Computed values

crystal	case	theory	remark	net Si gain per ALD cycle at a substrate temperature of 400 °C [atoms/nm²]	net Ti gain per ALD cycle at a substrate temperature of 400 °C [atoms/nm²]
TiCl4/purge/SiH4/purge sequence for thermal ALD of TiSi2 on Si-terminated C49-TiSi2(021) (cell with a < c < b)	doses: 10 Pa for 2 s then 100 Pa for 10 s, with 5 s purges	a mean-field microkinetic model on r2SCAN+rVV10//rev-vdW-DF2 (worse than guessing on published processes)	this model missed its lab check; some by-products' volatility is assumed; no growth of TiSi2; that may be false, as this functional puts deposition too far uphill	-0.021	-0.010